DFT results

| Formula | Space group | Functional | Remark | Energy relative to the composition-weighted average of ZrS and ZrSe in their P4/nmm forms [meV per atom] |
|---|---|---|---|---|
| ordered ZrSe0.75S0.25 | I4mm | DFT-r2SCAN | doubtful | 13.80 |